tetragonal Sb4GaNAs4 (I-4) | DFT (PBEsol) | incompressibility 48 GPa
tetragonal ZrNbSi2As2 (P4mm) | HSE06 hybrid DFT | calculated band-gap energy 0.00 eV
Mo2RuNi (Cmmm) | MACE-MPA-0 (machine-learned potential) | wavenumber of the lowest-lying optical phonon at the Brillouin zone centre (negative if imaginary) 74.99 1/cm
Sr2AlTaO6 (Fm-3m), on the lattice of Ba2AlTaO6 | r2SCAN meta-GGA | wavenumber of the lowest-lying optical phonon at the Brillouin zone centre (negative if imaginary) 68.70 1/cm | ε∞ (isotropic average) 4.006 | mean long-wavelength refractive index 2.002 | refractive index difference ne − no 0.000